When GaNi$_{3}$Zr$_{2}$ (P6$_{3}$/mmc, No. 194) is calculated with PBE, the energy of formation is -0.52 eV/atom.
We ran PET-OMAD-S (machine-learned potential) on ordered Sn$_{1.5}$Ge$_{0.5}$SiN$_{4}$ (Imm2, No. 44) and found that its energy of formation is -0.26 eV/atom.